DFT results

According to r2SCAN+rVV10, rhombohedral Ir2Se3Si3 in R-3 has a shear modulus of 85 GPa and a Young's modulus of 211 GPa.
At the r2SCAN meta-GGA level, the (10-1) surface of LiGdSi2N4 in Pc shows a surface energy of 1.82 J/m².
According to r2SCAN meta-GGA, interstitial H in Ni6Sn5 in C2/c has a binding energy of one added H atom of -0.34 eV, a volume that one added H atom takes up of 3.8 Å³ and a change of the cell's net moment with one H atom added of 0.00 μB.
At the HSE06 hybrid DFT level, tetragonal zirconium diselenide in I41/amd shows a net moment of 0.00 μB per atom.
According to r2SCAN meta-GGA, hydrogen in an interstitial position in orthorhombic Ni6Pt5Ru in Pmmm has a binding energy of one added H atom of -0.18 eV, a volume that one added H atom takes up of 1.5 Å³, a change of the cell's net moment with one H atom added of -0.77 μB and a net moment lost on adding one H atom of 0.77 μB.
According to r2SCAN meta-GGA, the (112) surface of FeAl in Imma has a surface energy of 1.82 J/m².
At the r2SCAN meta-GGA level, the (110) surface of zinc blende boron phosphide shows a surface energy of 2.10 J/m².
At the r2SCAN meta-GGA level, the (210) surface of RhIr3Si2 in P21/m shows a surface energy of 2.05 J/m².
According to r2SCAN meta-GGA, NaAg3Hg2Ge2S8 in P-4 has a bulk modulus of 53 GPa.
At the r2SCAN meta-GGA level, tetragonal MgNi2Tb2 in P4/mbm shows a volume of 20.1 Å³ per atom.
At the r2SCAN meta-GGA level, the (010) surface of Ca13Pb2Ti15Tc2O48 in P1 (remark: may be polar) shows a surface energy of 1.07 J/m².
At the r2SCAN meta-GGA level, the (11-20) surface of rhombohedral Ca2ClF2KN2Sr2 in R3m shows a surface energy of 0.81 J/m².
At the HSE06 hybrid DFT level, rhombohedral AlLaO6SrTi in R3 shows a calculated least direct gap of 4.67 eV and a calculated band gap with spin-orbit coupling of 4.61 eV.
At the r2SCAN meta-GGA level, tetragonal As2KOTi2 in I4/mcm shows a volume of 20.4 Å³ per atom.
At the HSE06 hybrid DFT level, monoclinic CaLi3N4SiY in C2/m shows a calculated least direct gap of 2.91 eV and a calculated band gap with spin-orbit coupling of 2.70 eV.
According to r2SCAN meta-GGA, PbHfO3 in Pbam has a shear modulus of 79 GPa and a Young's modulus of 198 GPa.
At the r2SCAN+rVV10 level, the (10-1) surface of GaAlTe2 in Cm shows a surface energy of 0.34 J/m².
At the r2SCAN meta-GGA level, orthorhombic BCoNi2 in Pnma shows a bulk modulus of 239 GPa.
According to r2SCAN meta-GGA, the (231) surface of La2Pd3Hg5 in Ibam has a work function of 3.66 eV.
At the HSEsol level, triclinic Ba24I29LiSb6 in P1 shows a net moment of 0.00 μB per atom.
According to r2SCAN+rVV10, tetragonal Be2InN4Ta in I-42m has an energy of formation of -0.85 eV per atom.
According to r2SCAN meta-GGA, NiHfS2 in P3m1 has a density of 7.48 g/cm³, an energy above competing phases of 37 meV/atom and a cohesive energy of 5.55 eV/atom.
According to the study of doping limits (r2SCAN, against HSE06's band edges), GaAlN2 in P3m1 has a n-type doping limit below the conduction-band bottom of -0.47 eV and a p-type doping limit above the valence-band top of 0.30 eV.
At the r2SCAN meta-GGA level, orthorhombic manganese aluminum in Pmma shows a largest atomic moment of 3.32 μB, a magnetisation of 0.00 T, a size of the spin polarisation at Fermi level of 0.00 % and a lead of parallel spins over the best other order of -35 meV per magnetic atom. Experiment gives MnAl (L1_0, P4/mmm) a saturation magnetisation of 0.704 T (298 K). Experiment gives MnAl (τ, P4/mmm) an ordered moment of 1.94 μB (for Mn).
At the HSE06 hybrid DFT level, a neutral O vacancy in BaZnO2 in P3121 (O-rich) shows a defect formation energy of 4.49 eV.
At the r2SCAN meta-GGA level, a neutral antimony vacancy in tetragonal Ru2SbY5 in I4/mcm shows a change of the net moment by a vacancy of 0.00 μB.
According to r2SCAN+D4, the (001) surface of NbS3-I in P-1 has a surface energy of 0.14 J/m².
According to r2SCAN+rVV10, trigonal ordered HfTe0.5S1.5 in P-3m1 has a net moment of 0.00 μB per atom.
At the r2SCAN meta-GGA level, the (001) surface of orthorhombic NiTa in Cmcm (without spin polarization) shows a surface energy of 2.70 J/m².
According to r2SCAN meta-GGA, monoclinic CsNb4O10 in P21/c has a density of 4.14 g/cm³, an energy above competing phases of 26 meV/atom, a cohesive energy of 6.48 eV/atom and a states at Fermi level of 0.15 per eV per atom.
At the r2SCAN meta-GGA level, the (010) surface of Rb4La4Ta7ReO28 in Cm (remark: perhaps lowered by a distortion) shows a surface energy of 1.20 J/m².
According to r2SCAN meta-GGA, hexagonal BrH2Sc in P-6m2 has a volume of 13.6 Å³ per atom.